DFT results

At the CCSD(T)//ωB97X-D3(BJ) level, the addition channel of the gas-phase WO2Cl2 + CH4 reaction leading to W(CH3O)(OH)Cl2 (remark: not checked against measurements; strong spin-orbit coupling is left out; its basis overbinds saddles with such heavy atoms, so the barrier is probably too low) shows an activation enthalpy at 298 K (from separated reactants, singlet path) of 374.5 kJ/mol.
At the CCSD(T)//ωB97X-D3(BJ) level, the gas-phase ligand-exchange reaction SiH3N(CH3)2 + AlCl3 → SiH2ClN(CH3)2 + AlHCl2 (remark: not checked against measurements; the saddle lies below the separated products) shows an activation enthalpy at 298 K (from separated reactants, singlet path) of 25.9 kJ/mol.
At the ωB97M-V//ωB97X-D3(BJ) level, the gas-phase protolysis Si(CH3)3(N(CH3)2) + CH3OH → Si(CH3)2(N(CH3)2)(OCH3) + CH4 (remark: this method missed its lab check on activation energies) shows an activation enthalpy at 298 K (from separated reactants, singlet path) of 172.0 kJ/mol.
According to PBE0-D3(BJ)//ωB97X-D3(BJ), the gas-phase protolysis Ti(N(CH3)2)4 + NH3 → Ti(N(CH3)2)3(NH2) + HN(CH3)2 (remark: the same calculation in ωB97M-V missed its lab check on activation energies) has an activation enthalpy at 298 K (from separated reactants, singlet path) of 42.9 kJ/mol.
At the CCSD(T)//ωB97X-D3(BJ) (ωB97X-V for some structures) level, the addition channel of the gas-phase WOF4 + NH3 reaction leading to W(NH2)(OH)F4 (remark: not checked against measurements; its basis overbinds saddles with such heavy atoms, so the barrier is probably too low) shows an activation enthalpy at 298 K (from separated reactants, singlet path) of 116.8 kJ/mol.
According to r2SCAN-D4//PBE0-D3(BJ), the gas-phase reaction Ta(OEt)5 + NH3 → Ta(NH2)(OEt)4 + EtOH (remark: not checked against measurements; the saddle lies below the separated products; the barrier from the reactants' complex may be much higher) has an activation enthalpy at 298 K (one step, from separated reactants) of 7.8 kJ/mol.
At the ωB97M-V//PBE0-D3(BJ) level, the gas-phase reaction SiMe3(NEt2) → SiHMe3 + EtN=CHMe (remark: not checked against measurements) shows an activation enthalpy at 298 K (one step) of 333.9 kJ/mol, a Gibbs energy of activation at 298 K and 1 bar (one step) of 337 kJ/mol, a Gibbs energy of activation at 500 K and 1 bar (one step) of 339 kJ/mol and a Gibbs energy of activation at 700 K and 1 bar (one step) of 341 kJ/mol.
At the PBE0-D3(BJ) level, the gas-phase reaction VO(OiPr)3 → V(O)H(OiPr)2 + Me2CO (remark: not checked against measurements) shows an activation enthalpy at 298 K (one step) of 203.9 kJ/mol and an activation entropy at 298 K and 1 bar (one step) of 19 J/(mol K).
At the ωB97M-V//PBE0-D3(BJ) level, the gas-phase reaction AlH2(MeCp) → AlH + MeCpH (MeCpH: 1-methylcyclopentadiene) (remark: this method missed its lab check on main-group barriers; a bond opens before this saddle, over an unknown barrier) shows an activation enthalpy at 298 K (one step) of 219.9 kJ/mol.
According to ωB97M-V//PBE0-D3(BJ), the gas-phase reaction In(NHtBu)3 → In(NH2)(NHtBu)2 + Me2C=CH2 (remark: not checked against measurements) has an activation enthalpy at 298 K (one step) of 259.7 kJ/mol, a Gibbs energy of activation at 298 K and 1 bar (one step) of 261 kJ/mol, a Gibbs energy of activation at 500 K and 1 bar (one step) of 263 kJ/mol and a Gibbs energy of activation at 700 K and 1 bar (one step) of 264 kJ/mol.
At the ωB97M-V//PBE0-D3(BJ) level, the gas-phase reaction TiCl4 + H2S → TiCl3(SH) + HCl (remark: not checked against measurements; the barrier from the reactants' complex may be much higher) shows an activation enthalpy at 298 K (one step, from separated reactants) of 91.8 kJ/mol, a Gibbs energy of activation at 298 K and 1 bar (one step, from separated reactants) of 131 kJ/mol, a Gibbs energy of activation at 500 K and 1 bar (one step, from separated reactants) of 159 kJ/mol and a Gibbs energy of activation at 700 K and 1 bar (one step, from separated reactants) of 186 kJ/mol.
According to ωB97M-V//ωB97X-D3(BJ), the abstraction reaction SiBr4 + SiCl3 → SiBr3 + SiBrCl3 in the gas phase (remark: this method missed its lab check on activation energies) has an activation enthalpy at 298 K (from separated reactants, doublet path) of 35.7 kJ/mol.
At the CCSD(T)//PBE0-D3(BJ) level, the gas-phase reaction SiBr3N(CH3)2 → CH3NCH2 + SiHBr3 (remark: the same calculation in ωB97M-V missed its lab check on main-group barriers) shows an activation enthalpy at 298 K (one step) of 311.7 kJ/mol.
At the optB88-vdW//PBE0-D3(BJ) level, the gas-phase reaction Ir(acac)3 → Ir(acac)2(CH3) + CH3C(O)CHCO (acac: acetylacetonate) (remark: the same calculation in ωB97M-V missed its lab check on main-group barriers; a bond opens before this saddle, over an unknown barrier) shows an activation enthalpy at 298 K (one step) of 341.0 kJ/mol.
At the optB88-vdW//PBE0-D3(BJ) level, the gas-phase reaction CH3C(CH3)C(CH3)CH3 → dmbd + H2 (dmbd: 2,3-dimethylbutadiene) (remark: the same calculation in ωB97M-V missed its lab check on main-group barriers) shows an activation enthalpy at 298 K (one step) of 220.6 kJ/mol.
At the r2SCAN-D4//PBE0-D3(BJ) level, the gas-phase reaction Sn(iPr)(NMe2)3 + HF → SnF(NMe2)3 + C3H8 (remark: not checked against measurements; the barrier from the reactants' complex may be much higher) shows an activation enthalpy at 298 K (one step, from separated reactants) of 62.9 kJ/mol.